DFT results

| crystal | system | method | ⁶⁹Ga quadrupole coupling constant [MHz] | Voronoi spin population of the atom [electrons] |
|---|---|---|---|---|
| GaN | gallium vacancy defect, charge -1, spin 1, about Cs symmetry, nucleus: Ga with 4 N at 1.87 to 2.01 Å, 4.68 Å from the atom with the most spin | r²SCAN on HSE06 geometries | -26.1 | 0.001 |